α-aluminum oxide, complex formed by an Al monovacancy and N on the O site (VAl–NO), lowest-energy structure taken separately for each charge by HSE06 (remark: its two charges lie on unlike sites or axes; not checked against measurements) => (−/3−) CTL above the VBM 3.01 eV, shift per unit pressure of the (-1/-3) defect level measured from the valence band edge, ET − EV 15 meV/GPa, shift per unit pressure of the (-1/-3) trap depth measured from the conduction band edge, EC − ET 36 meV/GPa
HZO (HfZrO₄) in P2₁, #4, F interstitial (Fᵢ), alloy with ordered site occupancies by DD-RSH-CAM (remark: a lower state may be missing; the guest may have taken a host atom's site; this method missed its lab check) => (+/−) CTL above the VBM 2.58 eV, (+/−) CTL below the CBM 4.16 eV
C substituting for Se in an isolated 2H-WSe₂ monolayer biaxially stretched by 4% by r²SCAN+rVV10+SOC (remark: such values missed their lab check) => acceptor ionization energy (0/−) 0.99 eV, (0/−) CTL below the CBM -0.03 eV, defect level ε(0/-1) with respect to the vacuum level -4.27 eV
Si2N2O in Cmc21, vacancy of N, net spin 1 μB at charge 0 and 0 μB at charge -1 by HISS (remark: the same atoms are lower as another defect; this method missed its lab check) => acceptor ionization energy (0/−) 4.20 eV, (0/−) CTL below the CBM 3.23 eV
adatom of S on free-standing puckered monolayer SnS by dielectric-dependent range-separated hybrid r²SCAN (remark: one charge is never the lowest in HSE06 (negative U); such values missed their lab check) => (+/0) CTL above the VBM 0.46 eV, donor ionization energy (+/0) 2.63 eV, defect level ε(+1/0) with respect to the vacuum level -5.21 eV, acceptor ionization energy (0/−) 2.28 eV, (0/−) CTL below the CBM 0.80 eV, defect level ε(0/-1) with respect to the vacuum level -3.39 eV
4H-silicon carbide, Mo on the C site (MoC), lattice site of multiplicity 2 and Wyckoff letter b, bonded to 4 Si, bond lengths averaging 1.88 Å by r²SCAN with HSE06 band edges (remark: less sure for a partly filled d or f shell; the host's gap may be too narrow) => (2+/+) CTL above the VBM 1.30 eV, (2+/+) CTL below the CBM 1.84 eV, (+/0) CTL above the VBM 1.81 eV, donor ionization energy (+/0) 1.33 eV, acceptor ionization energy (0/−) 3.02 eV, (0/−) CTL below the CBM 0.12 eV
silicon-I, complex formed by substitutional Se and substitutional Sb (SeSi–SbSi), M_tot = 0 μ_B at q = +1, M_tot = 1 μ_B at q = 0 by HSE06 (remark: it has rearranged away from the named sites) => (+/0) CTL above the VBM 1.03 eV, donor ionization energy (+/0) 0.10 eV
cubic indium(III) phosphide in F4̄3m, #216, P self-interstitial (Pᵢ), lowest-energy structure taken separately for each charge by HSE06 => (+/0) CTL above the VBM 1.00 eV, shift per unit pressure of the (+1/0) defect level measured from the valence band edge, ET − EV 3 meV/GPa, shift per unit pressure of the (+1/0) trap depth measured from the conduction band edge, EC − ET 85 meV/GPa
Cr on Mo's site in free-standing monolayer 2H-MoTe2 by HSE06 (remark: such values missed their lab check) => (+/0) CTL above the VBM -0.11 eV, donor ionization energy (+/0) 1.68 eV, defect level ε(+1/0) with respect to the vacuum level -5.32 eV, acceptor ionization energy (0/−) 1.10 eV, (0/−) CTL below the CBM 0.47 eV, defect level ε(0/-1) with respect to the vacuum level -4.11 eV
La on Pt's site in free-standing monolayer 1T-PtSe2 by rev-vdW-DF2 (remark: such values missed their lab check) => (+/0) CTL above the VBM 0.03 eV, donor ionization energy (+/0) 1.28 eV, defect level ε(+1/0) with respect to the vacuum level -5.84 eV, acceptor ionization energy (0/−) 0.84 eV, (0/−) CTL below the CBM 0.47 eV, defect level ε(0/-1) with respect to the vacuum level -5.02 eV
β-silicon nitride in P6₃/m, #176, Os on the Si site (OsSi), M_tot = 2 μ_B at q = +2, M_tot = 1 μ_B at q = +1 by HISS (remark: the spin is unsure; this method missed its lab check) => (2+/+) CTL above the VBM 0.40 eV, (2+/+) CTL below the CBM 6.22 eV
tetragonal stannous oxide, Zn interstitial (Znᵢ) by DD-RSH-CAM + a hydrogenic model with r²SCAN's band mass (remark: an unsure finite-size correction; a lower state may be missing; the host's gap may be too wide; this method missed its lab check) => (2+/+) CTL above the VBM 0.46 eV, (2+/+) CTL below the CBM 0.04 eV, (+/0) CTL above the VBM 0.49 eV, donor ionization energy (+/0) 0.01 eV